{"formula": "Sc6Ni2In", "sg": "Immm", "xc": "r2SCAN meta-GGA", "magnetic moment [μB per atom]": 0.00}
{"formula": "KBiCu2F8", "sg": "I422", "xc": "r2SCAN meta-GGA", "magnetic moment [μB per atom]": 0.00}
{"formula": "CsLi2TcBr8", "sg": "P-1", "xc": "r2SCAN+rVV10", "magnetic moment [μB per atom]": 0.00}
{"formula": "Cs2Rb3UO6", "sg": "C2/m", "xc": "r2SCAN meta-GGA", "magnetic moment [μB per atom]": 0.08}
{"formula": "LiUF4", "sg": "C2/c", "xc": "r2SCAN+U", "magnetic moment [μB per atom]": 0.00}
{"formula": "Sc5As2P2", "sg": "Cmce", "xc": "r2SCAN meta-GGA", "magnetic moment [μB per atom]": 0.23}
{"formula": "CuMg(SeO3)2", "sg": "C2/m", "xc": "r2SCAN meta-GGA", "magnetic moment [μB per atom]": 0.00}
{"formula": "Sr3MgGa3", "sg": "Cmcm", "xc": "r2SCAN meta-GGA", "magnetic moment [μB per atom]": 0.01}
{"formula": "InV2Cl6", "sg": "P-31m", "xc": "r2SCAN+U+rVV10", "magnetic moment [μB per atom]": 0.56}
{"formula": "MnGa2S4", "sg": "C2/c", "xc": "r2SCAN meta-GGA", "magnetic moment [μB per atom]": 0.00}
{"formula": "CuRuO4", "sg": "Pnc2", "xc": "r2SCAN meta-GGA", "magnetic moment [μB per atom]": 0.00}
{"formula": "Y2ZrZn", "sg": "P4/mmm", "xc": "r2SCAN meta-GGA", "magnetic moment [μB per atom]": 0.00}
{"formula": "V2PtN", "sg": "P63/mmc", "xc": "r2SCAN meta-GGA", "magnetic moment [μB per atom]": 0.00}
{"formula": "BaCeAg2Br8", "sg": "P-1", "xc": "r2SCAN+rVV10", "magnetic moment [μB per atom]": 0.00}
{"formula": "CsCoRhCl6", "sg": "C2", "xc": "r2SCAN+U+rVV10", "magnetic moment [μB per atom]": 0.33}
{"formula": "K7SrGd2B15O30", "sg": "R32", "xc": "r2SCAN meta-GGA", "magnetic moment [μB per atom]": 0.25}
{"formula": "Ti2V5W5", "sg": "P3m1", "xc": "r2SCAN meta-GGA", "magnetic moment [μB per atom]": 0.33}
{"formula": "Ca3Y3MnS8", "sg": "R-3m", "xc": "r2SCAN meta-GGA", "magnetic moment [μB per atom]": 0.00}
{"formula": "NiPd2", "sg": "I4/mmm", "xc": "r2SCAN meta-GGA", "magnetic moment [μB per atom]": 0.54}
{"formula": "Rb2Np3RuO12", "sg": "R-3m", "xc": "r2SCAN meta-GGA", "magnetic moment [μB per atom]": 0.17}
{"formula": "LaIn2PuTe4", "sg": "P2/m", "xc": "r2SCAN+rVV10", "magnetic moment [μB per atom]": 0.00}
{"formula": "C12H24MnN10O10", "sg": "P-1", "xc": "r2SCAN+rVV10", "magnetic moment [μB per atom]": 0.09}
{"formula": "Cu2PdF6", "sg": "C2/c", "xc": "r2SCAN+U", "magnetic moment [μB per atom]": 0.00}
{"formula": "CoPt2", "sg": "Cmcm", "xc": "r2SCAN meta-GGA", "magnetic moment [μB per atom]": 0.98}
{"formula": "Rh2Pt8Sb", "sg": "C2/m", "xc": "r2SCAN meta-GGA", "magnetic moment [μB per atom]": 0.30}
{"formula": "CrZn7", "sg": "Fm-3m", "xc": "r2SCAN meta-GGA", "magnetic moment [μB per atom]": 0.00}
{"formula": "TiNbCr", "sg": "Imma", "xc": "r2SCAN meta-GGA", "magnetic moment [μB per atom]": 0.00}
{"formula": "Mg2CoNpO6", "sg": "R3", "xc": "r2SCAN+U", "magnetic moment [μB per atom]": 0.40}
{"formula": "RbGdTeSe", "sg": "R3m", "xc": "r2SCAN+rVV10", "magnetic moment [μB per atom]": 0.00}
{"formula": "Rb2Fe2O(AsO4)2", "sg": "Pnma", "xc": "r2SCAN+U", "magnetic moment [μB per atom]": 0.00}
{"formula": "europium(II) hydride (EuH2)", "sg": "P63/mmc", "xc": "r2SCAN meta-GGA", "magnetic moment [μB per atom]": 2.33}
{"formula": "Ba4PdTaO8", "sg": "Cmmm", "xc": "r2SCAN meta-GGA", "magnetic moment [μB per atom]": 0.00}